DFT results

When AlIrBr6 [C2] is calculated with r2SCAN+rVV10, the volume is 26.5 Å³/atom.
We ran HSE on YSbS [I4/mmm, #139] and found that its calculated band gap is 0.00 eV.